Calculated properties

We ran DFT (LDA) on Mg2Cd2CaZnSe6 (Cm) and found that its electron effective mass is 0.14 m0.